Calculated properties

amorphous InGaZnO4 (a-InGaZnO4), O atom (bonded to 1 In and 2 Ga; to 1 In, 1 Ga and 1 Zn without the defect; 2.26 Å from the defect) at interstitial H (charge -1; as a hydroxyl; nearest metals Zn at 2.5 Å, Ga at 2.7 Å, Zn at 2.7 Å, In at 2.8 Å and Zn at 2.8 Å)
functional: r2SCAN
remark: not checked against measurements; a learned potential made the glass; metals trap two of the electrons, and in HSE06 such forms are almost never as stable as charge +1; includes a lasting rearrangement of the glass; without the cell's charged background, about 0.2 eV higher per unit of positive charge; with the core hole its sign may differ
O 1s binding energy shift in the initial-state approximation, relative to the O mean in the pristine film: -0.10 eV
O 1s binding energy shift in the initial-state approximation, relative to the same atom without the defect: -0.13 eV